Calculations on Ca substituting for Mg in Mg2In9Sn (space group P4/mmm) (1 in 4) with LDA yield a density of states within about 0.4 eV of the Fermi level of 0.443 states/eV per atom.